DFT results

At the r²SCAN level, MoCr2Ga (space group Ama2) shows an occupation n_4p per Ga atom of 2.5 and an occupied Ga 4p band centre relative to E_F of -3.34 eV.
At the r²SCAN level, Rb3Mn2H9 (space group R-3c) shows a magnitude of the Mn quadrupole coupling constant of 1.78 MHz and a max. NQR freq. (Mn) of 0.535 MHz.